Simulation summary

* freestanding HfO$_{2}$ membrane with (-111) faces and 2 cation layers, derived from the monoclinic P21/c polymorph, after in-plane lattice relaxation, areas referred to the as-cut slab, bare surfaces: r2SCAN+rVV10 (remark: not checked against measurements) spacing between cation layers 1 and 2 (counted from the surface, mean of both faces) 3.222 Å